First-principles data

When cubic MgZrNi4 in F-43m, no. 216 is calculated with linear response in LDA, the largest Stoner product is 0.56.